Pd₅Ag₂Te (I4mm), [001] axis strained by +2.4%, remaining dimensions unchanged by rSCAN → theoretical band gap 0.00 eV